Calculated properties

ordered W0.5Mo0.5S0.25Se1.75 (P3m1) | HSE06@PBE | calculated band gap 1.07 eV
RuCrNb2 (Fm-3m) | DFT (LDA) | density of states within about 0.2 eV of the Fermi level 0.513 states/eV per atom
GaAl4NP4 (Imm2), uniaxial strain ε = -1% along [001] | DFT-r2SCAN | electron effective mass 0.24 m_e
Ti5VAg8 (Cmmm), -2.4% biaxial strain in the (001) plane | SevenNet-0 (machine-learned potential) (remark: not the ground state) | energy relative to the unstrained cell 10.16 meV/atom | mean in-plane stress, positive in tension -4.173 GPa
ordered SnSe1.25S0.75 (Pm) | vdW-DF2 (remark: doubtful) | electron effective mass 0.09 m_e
ordered LiAl0.25Ga0.75O2 (P1) | DFT-r2SCAN | electron effective mass 0.44 m_e
AlPSiS (P3m1) | r2SCAN+D3(BJ) | hole mass (harmonic mean over directions) 0.552 m_e | shear modulus (Hill average) 23.67 GPa | Young's modulus (Hill average) 58.86 GPa | elastic constant C11 151.4 GPa | elastic constant C12 32.85 GPa
barium hexafluorosilicate (R-3) | PET-MAD-S 1.6 (machine-learned potential) | elastic constant C44 16.19 GPa | Poisson's ratio (Hill average) 0.249 | longitudinal speed of sound in a polycrystal 3.420 km/s | transverse speed of sound in a polycrystal 1.977 km/s | elastic Debye temperature 274.2 K
Ni2In-type FeMnGe | DFT-PBEsol | magnetic moment 0.90 μB/atom
CuAuSn (I4/mmm) | DFT-PBEsol | calculated band gap 0.00 eV
AlIrCoTi (P4222) | MACE-MPA-0 (machine-learned potential) | elastic constant C44 108.7 GPa | Poisson's ratio (Hill average) 0.352 | longitudinal speed of sound in a polycrystal 5.386 km/s | transverse speed of sound in a polycrystal 2.576 km/s | elastic Debye temperature 361.3 K
HfMnF6 (Fm-3m), up-up-down-down magnetic structure | N12 | magnetic moment 0.00 μB/atom